We ran LAK on r2SCAN geometries on interstitial H (charge 0; as H on metal; nearest metals Zn at 1.8 Å, Ga at 3.1 Å, Zn at 3.2 Å, In at 3.2 Å and In at 3.3 Å) in low-density non-crystalline InGaZnO4 (mass density 5.24 g/cm³) (remark: not checked against measurements; a learned potential made the glass; this form is never the stable one in HSE06) and found that its standard deviation σ of the entire In, Ga and H hyperfine pattern in ESR is 19.4 mT, its RMS field spread σ_B of the whole In, Ga and H EPR hyperfine pattern about its center of gravity (largest single-nucleus contribution excluded) is 5.3 mT and its unpaired-spin participation ratio relative to the cell size (about 170 atoms) is 0.027.
When the etch step (*O)SiF3 + H2O(g) → *OH + SiF3(OH)(g) (H2O breaking the last Si-O back bond; once the site has reacted with 1 HF) on α-quartz SiO2(0001) with 9.7 geminal silanols per nm² (1.44 nm² cell) is calculated with ωB97M-V//r2SCAN+rVV10 with a CCSD(T) cluster correction (remark: not checked against measurements), the ΔE_ads before reaction (negative if bound) is -0.26 eV, the ΔE (separated reactants → separated products) is 0.19 eV, the ΔE_rxn (separated reactants → adsorbed products, before desorption) is -0.32 eV and the ΔE_des of the gaseous product is 0.51 eV.